DFT results

## Ca2In2SbAs in Pm, no. 6
SCAN results
remark: doubtful: it includes the strain energy of another functional's geometry
energy of mixing from CaInSb and CaInAs in the R3m structure: 11.55 meV/atom